DFT results

Task: estimate the PET-MAD-S 1.6 (machine-learned potential) result for Ga<sub>2</sub>Al<sub>2</sub>AsP<sub>3</sub> in Fmm2, orthorhombic.
Answer: ΔH<sub>mix</sub> relative to GaAlP<sub>2</sub> (P-4m2) and GaAlAs<sub>2</sub> (P-4m2) 4.429 meV/atom